At the r2SCAN+rVV10 level, CsLaMnTe3 [Cmcm] shows a magnitude of the La quadrupole coupling constant of 21.1 MHz, a highest ν_NQR(La) of 4.52 MHz, a V_zz at the Mn nucleus of -2.85 ×10²¹ V/m², a η_Q(Mn) of 0.10, a magnitude of the Mn quadrupole coupling constant of 22.8 MHz and a highest ν_NQR(Mn) of 6.82 MHz.
At the r²SCAN level, K3TaF8 [P6_3mc] shows a magnitude of the Ta quadrupole coupling constant of 903 MHz and a highest ν_NQR(Ta) of 193 MHz.
According to r²SCAN, Ta4MnSi3 [I4/mcm] has a magnitude of the Mn quadrupole coupling constant of 42.0 MHz and a highest ν_NQR(Mn) of 12.5 MHz.
At the r²SCAN level, MgPdIn [Pnma] shows a magnitude of the Pd quadrupole coupling constant of 47.1 MHz, a highest ν_NQR(Pd) of 13.4 MHz, a V_zz at the In nucleus of -9.72 ×10²¹ V/m², a η_Q(In) of 0.81, a magnitude of the In quadrupole coupling constant of 181 MHz and a highest ν_NQR(In) of 28.6 MHz.
According to r²SCAN, orthorhombic Cu2GeSe3 [Imm2] has a magnitude of the Ge quadrupole coupling constant of 30.4 MHz and a highest ν_NQR(Ge) of 4.86 MHz.
At the r²SCAN level, Nb3Ga2N [P4132] shows a magnitude of the Ga quadrupole coupling constant of 20.2 MHz, a highest ν_NQR(Ga) of 10.1 MHz, a V_zz at the N nucleus of -0.90 ×10²¹ V/m², a η_Q(N) of 0.00, a magnitude of the N quadrupole coupling constant of 0.443 MHz and a highest ν_NQR(N) of 0.332 MHz.
According to r²SCAN, Ca3PtAl3Ge2 [P-62m] has a magnitude of the Al quadrupole coupling constant of 7.31 MHz, a highest ν_NQR(Al) of 2.10 MHz, a V_zz at the Ge nucleus of -14.4 ×10²¹ V/m², a η_Q(Ge) of 0.00, a magnitude of the Ge quadrupole coupling constant of 68.5 MHz and a highest ν_NQR(Ge) of 11.4 MHz.
According to r²SCAN, Ba3CaRuO6 [R-3c] has a magnitude of the Ca quadrupole coupling constant of 6.12 MHz, a highest ν_NQR(Ca) of 1.31 MHz, a V_zz at the Ru nucleus of -21.9 ×10²¹ V/m², a η_Q(Ru) of 0.00, a magnitude of the Ru quadrupole coupling constant of 244 MHz and a highest ν_NQR(Ru) of 73.1 MHz.
According to r²SCAN, Ba3GaSb2O9 [P-3m1] has a magnitude of the Sb quadrupole coupling constant of 3.29 MHz and a highest ν_NQR(Sb) of 0.987 MHz.
At the r²SCAN level, NiPd2Sn8 [P-1] shows a magnitude of the Pd quadrupole coupling constant of 47.0 MHz and a highest ν_NQR(Pd) of 12.5 MHz.
According to r²SCAN, HfNb3O6 [R-3] has a magnitude of the Nb quadrupole coupling constant of 39.8 MHz and a highest ν_NQR(Nb) of 6.44 MHz.
At the r²SCAN level, Sr2Rh4GaAs3 [P-4m2] shows a magnitude of the Ga quadrupole coupling constant of 15.4 MHz and a highest ν_NQR(Ga) of 7.68 MHz.
According to r2SCAN+U, KCr(CO3)2 [R-3] has a magnitude of the Cr quadrupole coupling constant of 1.26 MHz, a highest ν_NQR(Cr) of 0.632 MHz, a V_zz at the C nucleus of 3.01 ×10²¹ V/m², a η_Q(C) of 0.00, a V_zz at the O nucleus of 12.7 ×10²¹ V/m² and a η_Q(O) of 0.94.
At the r²SCAN level, LaNiRhIn2 [P4/nmm] shows a magnitude of the Ni quadrupole coupling constant of 3.38 MHz, a highest ν_NQR(Ni) of 1.69 MHz, a V_zz at the Rh nucleus of 5.40 ×10²¹ V/m² and a η_Q(Rh) of 0.00.
At the r²SCAN level, ThInH [Cmcm] shows a magnitude of the In quadrupole coupling constant of 71.9 MHz, a highest ν_NQR(In) of 11.9 MHz, a V_zz at the H nucleus of -0.16 ×10²¹ V/m², a η_Q(H) of 0.88, a magnitude of the H quadrupole coupling constant of 0.011 MHz and a highest ν_NQR(H) of 0.011 MHz.
At the r²SCAN level, BaPtGa [P2_13] shows a magnitude of the Ga quadrupole coupling constant of 50.0 MHz and a highest ν_NQR(Ga) of 25.0 MHz.
At the r²SCAN level, Ca2Cu2In [C2/c] shows a magnitude of the Cu quadrupole coupling constant of 29.4 MHz, a highest ν_NQR(Cu) of 14.7 MHz, a V_zz at the In nucleus of 2.19 ×10²¹ V/m², a η_Q(In) of 0.68, a magnitude of the In quadrupole coupling constant of 41.0 MHz and a highest ν_NQR(In) of 6.57 MHz.
According to r²SCAN, ScCrSi [Pnma] has a magnitude of the Cr quadrupole coupling constant of 2.73 MHz, a highest ν_NQR(Cr) of 1.43 MHz, a V_zz at the Si nucleus of -0.66 ×10²¹ V/m² and a η_Q(Si) of 0.81.
According to r²SCAN, NiTa3S6 [P6_322] has a magnitude of the S quadrupole coupling constant of 6.96 MHz and a highest ν_NQR(S) of 3.58 MHz.
According to r²SCAN, RbK(BH4)2 [R-3m] has a magnitude of the K quadrupole coupling constant of 0.155 MHz, a highest ν_NQR(K) of 0.077 MHz, a V_zz at the B nucleus of -0.045 ×10²¹ V/m², a η_Q(B) of 0.00, a magnitude of the B quadrupole coupling constant of 0.045 MHz and a highest ν_NQR(B) of 0.022 MHz.
According to r2SCAN+rVV10, Cs2NiMnS4 [Fddd] has a magnitude of the Ni quadrupole coupling constant of 6.65 MHz, a highest ν_NQR(Ni) of 3.35 MHz, a V_zz at the Mn nucleus of -0.90 ×10²¹ V/m², a η_Q(Mn) of 0.38, a magnitude of the Mn quadrupole coupling constant of 7.19 MHz and a highest ν_NQR(Mn) of 2.10 MHz.
At the r²SCAN level, LaTiSi [P4/nmm] shows a magnitude of the Ti quadrupole coupling constant of 2.76 MHz, a highest ν_NQR(Ti) of 0.536 MHz, a V_zz at the Si nucleus of 1.18 ×10²¹ V/m² and a η_Q(Si) of 0.13.
At the r2SCAN+rVV10 level, Sc3SBr7 [P3m1] shows a magnitude of the S quadrupole coupling constant of 0.391 MHz and a highest ν_NQR(S) of 0.196 MHz.
According to r²SCAN, BaNiRhAs2 [I-4m2] has a magnitude of the As quadrupole coupling constant of 7.60 MHz and a highest ν_NQR(As) of 3.87 MHz.